First-principles data

Within hybrid DFT (HSE06), the manganese-calcium pair (MnGa–CaGa) in gallium nitride (charge 0, spin 3/2, about Cs symmetry, nucleus: Ga with 4 N at 1.92 to 1.97 Å, 3.23 Å from the atom with the most spin, mean of 2 alike) (remark: the isotropic part lacks core polarization) is found to have an A_iso(⁶⁹Ga) of 29.3 MHz and an axial hyperfine coupling constant b of ⁶⁹Ga (with A∥ = a + 2b) of 1.87 MHz.